Computed values

KAuSe2 in P4/mbm, neutral Au vacancy, 32-atom cell
functional: LAK
remark: doubtful
cell spin magnetic moment: 0.333 Bohr magnetons
largest on-site spin moment: 0.029 Bohr magnetons

triclinic ordered Ga0.6Al0.4P0.2As0.8 in P1, neutral As vacancy defect (Vac_As) (site 1 of 4), 30-site supercell
functional: GGA-PBEsol
remark: doubtful
cell spin magnetic moment: 0.138 Bohr magnetons
largest on-site spin moment: 0.018 Bohr magnetons

FeTeSe in P2/m, Cl substituting for Se, 1 in 8
functional: HSE06 hybrid DFT
cell spin magnetic moment: 1 Bohr magnetons
largest on-site spin moment: 0.813 Bohr magnetons

trigonal ordered W0.5Mo0.5S0.25Te1.75 in P3m1, neutral Te vacancy defect (Vac_Te) (site 6 of 7), 36-site supercell
functional: rVV10
cell spin magnetic moment: 2.01 Bohr magnetons
largest on-site spin moment: 0.588 Bohr magnetons

rhombohedral rubidium calcium chloride in R3c, neutral Rb vacancy defect (Vac_Rb), 30-site supercell
functional: r2SCAN+D4
cell spin magnetic moment: 0.965 Bohr magnetons
largest on-site spin moment: 0.129 Bohr magnetons

rhombohedral RbInBiH in R3m, Te replacing Bi (Te_Bi), substituted fraction x = 1/8
functional: DFT-LDA
remark: doubtful
cell spin magnetic moment: 0.001 Bohr magnetons
largest on-site spin moment: 0.000 Bohr magnetons

CsFeS2O8 in P-3, neutral O vacancy (2-fold site), 36-atom cell
functional: GGA-PBEsol
remark: not the ground state
cell spin magnetic moment: 15 Bohr magnetons
largest on-site spin moment: 3.888 Bohr magnetons

chalcopyrite zinc tin arsenide, Co replacing Sn (Co_Sn), substituted fraction x = 1/10
functional: GGA-PBEsol
cell spin magnetic moment: 1 Bohr magnetons
largest on-site spin moment: 0.754 Bohr magnetons